Ta4V4GaGe3 in P2/m, monoclinic by BEEF-vdW (remark: doubtful: it includes the strain energy of another functional's geometry) → ΔH_mix relative to TaVGa (Imma) and TaVGe (Imma) -9.314 meV/atom